First-principles data

At the PBEsol level, Si: the Si(001) surface with 2 Br and 1 H added, and 2 Si removed, structure f0d7d9 shows an energy relative to the starting structure of -2.47 eV.
According to r²SCAN, HfO2: polar orthorhombic HfO2 with 2 O, 1 Zr and 2 H added, and 1 Hf removed, in charge state +2, structure f0a382 has an energy relative to the starting structure of -0.39 eV.